## triclinic C$_6$H$_{12}$N$_2$PdS$_4$ (No. 2), (100) biaxial strain, ε = -3%
HSE06+D3 results
longest Pd–X distance (X = first-shell neighbor): 2.329 Å
strain component in the direction normal to (100): 4.484 %

## orthorhombic Fe$_2$CoPd (No. 65), (001) biaxial strain, ε = +1%
PBEsol results
longest Pd–X distance (X = first-shell neighbor): 3.200 Å
strain component in the direction normal to (001): -0.878 %

## orthorhombic PdNi$_2$B (No. 63), (001) biaxial strain, ε = +1%
r²SCAN results
longest Pd–X distance (X = first-shell neighbor): 2.689 Å
strain component in the direction normal to (001): -1.484 %

## orthorhombic Mn$_2$CoPt$_2$Pd$_3$ (No. 38), external pressure of 5 GPa
PBEsol results
longest Pd–X distance (X = first-shell neighbor): 2.743 Å
volume strain ε$_V$: -2.488 %

## orthorhombic MnFe$_8$Pd$_2$Ni (No. 25)
PBEsol results
remark: doubtful
longest Pd–X distance (X = first-shell neighbor): 2.616 Å

## monoclinic NiPd$_2$CuSn$_4$ (No. 12), uniaxial strain ε = +2.4% along [001]
r²SCAN results
longest Pd–X distance (X = first-shell neighbor): 2.761 Å
average lateral strain: -0.944 %

## Pt5PdCo6 (Immm), +2.4% biaxial strain in the (001) plane
PBEsol results
longest Pd–X distance (X = first-shell neighbor): 2.689 Å
strain component in the direction normal to (001): -2.592 %

## NbPdSi (Pnma), -1% biaxial strain in the (001) plane
r²SCAN results
longest Pd–X distance (X = first-shell neighbor): 2.472 Å
strain component in the direction normal to (001): 0.980 %

## monoclinic FePd$_2$Ni (No. 10), external pressure of 12 GPa
PBEsol results
longest Pd–X distance (X = first-shell neighbor): 2.629 Å
volume strain ε$_V$: -5.043 %

## Pt2AuCu2Pd3 (C2/m), +2.4% uniaxial strain along [010]
r²SCAN results
longest Pd–X distance (X = first-shell neighbor): 2.770 Å
average lateral strain: -0.905 %

## orthorhombic Zr$_2$PdSi$_2$ (No. 71)
r²SCAN results
longest Pd–X distance (X = first-shell neighbor): 2.436 Å

## monoclinic CrPd$_2$ (No. 11), (001) biaxial strain, ε = +1.2%
PBEsol results
longest Pd–X distance (X = first-shell neighbor): 2.768 Å
strain component in the direction normal to (001): -1.375 %

## orthorhombic Co$_2$Pd$_2$Cu$_3$ (No. 44), uniaxial strain ε = +1% along [100]
PBEsol results
longest Pd–X distance (X = first-shell neighbor): 2.641 Å
average lateral strain: -0.333 %

## orthorhombic Co$_2$Pd$_6$Ni (No. 69), (001) biaxial strain, ε = +1.5%
r²SCAN results
longest Pd–X distance (X = first-shell neighbor): 2.869 Å
strain component in the direction normal to (001): -1.895 %

## triclinic HfZrPdS$_6$ (No. 1), (010) biaxial strain, ε = +2%
HSE06+D3 results
longest Pd–X distance (X = first-shell neighbor): 2.374 Å
strain component in the direction normal to (010): -3.821 %

## monoclinic Pd$_4$AuCuSn$_4$ (No. 6), uniaxial strain ε = +2.4% along [010]
r²SCAN results
longest Pd–X distance (X = first-shell neighbor): 3.077 Å
average lateral strain: -0.804 %

## orthorhombic MnFe$_{11}$Pt$_2$Pd$_2$ (No. 38), (100) biaxial strain, ε = -2.4%
PBEsol results
longest Pd–X distance (X = first-shell neighbor): 2.674 Å
strain component in the direction normal to (100): 3.106 %

## Pd3TaTeSe7 (Pm), -1.2% uniaxial strain along [001]
r²SCAN+D3(BJ) results
remark: doubtful
longest Pd–X distance (X = first-shell neighbor): 3.190 Å

## MnP-type PdSi (No. 62), external pressure of 1.5 GPa
r²SCAN results
longest Pd–X distance (X = first-shell neighbor): 2.901 Å
volume strain ε$_V$: -0.896 %

## Co3PdNi4 (C2/m), +1% biaxial strain in the (100) plane
PBEsol results
longest Pd–X distance (X = first-shell neighbor): 2.565 Å
strain component in the direction normal to (100): -1.126 %

## orthorhombic Ba$_2$RhPdSn$_4$ (No. 38), (100) biaxial strain, ε = +1.5%
r²SCAN results
longest Pd–X distance (X = first-shell neighbor): 2.787 Å
strain component in the direction normal to (100): -1.586 %

## orthorhombic RePd$_5$ (No. 65), (001) biaxial strain, ε = +2.4%
r²SCAN results
longest Pd–X distance (X = first-shell neighbor): 2.952 Å
strain component in the direction normal to (001): -2.763 %

## PdSn3 (Cmce), +1% biaxial strain in the (100) plane
r²SCAN results
longest Pd–X distance (X = first-shell neighbor): 2.945 Å
strain component in the direction normal to (100): -0.841 %

## orthorhombic Mg$_3$PdAu$_5$Zn$_3$ (No. 44), uniaxial strain ε = +1% along [100]
r²SCAN results
longest Pd–X distance (X = first-shell neighbor): 2.755 Å
average lateral strain: -0.397 %

## orthorhombic SrPd$_5$Ge$_2$ (No. 71), external pressure of 9 GPa
r²SCAN results
longest Pd–X distance (X = first-shell neighbor): 2.905 Å
volume strain ε$_V$: -6.516 %

## V5Pd (C2/m), -0.75% biaxial strain in the (001) plane
r²SCAN results
longest Pd–X distance (X = first-shell neighbor): 3.020 Å
strain component in the direction normal to (001): 0.712 %

## orthorhombic Fe$_2$PdAl$_2$B$_2$ (No. 65)
PBEsol results
longest Pd–X distance (X = first-shell neighbor): 2.876 Å

## MnPd5 (Amm2), -1.5% uniaxial strain along [100]
PBEsol results
longest Pd–X distance (X = first-shell neighbor): 2.761 Å
average lateral strain: 0.526 %

## orthorhombic BaAg$_2$Pd (No. 63), (100) biaxial strain, ε = -1.6%
r²SCAN results
longest Pd–X distance (X = first-shell neighbor): 3.320 Å
strain component in the direction normal to (100): 1.234 %

## orthorhombic NiPd$_4$In (No. 65), external pressure of 3 GPa
r²SCAN results
longest Pd–X distance (X = first-shell neighbor): 2.815 Å
volume strain ε$_V$: -1.721 %

## PtPdSi2 (P21/m), +2.4% biaxial strain in the (010) plane
r²SCAN results
longest Pd–X distance (X = first-shell neighbor): 2.937 Å
strain component in the direction normal to (010): -2.921 %

## monoclinic SrPdIn$_3$Ga (No. 8), uniaxial strain ε = -1.5% along [010]
r²SCAN results
longest Pd–X distance (X = first-shell neighbor): 2.815 Å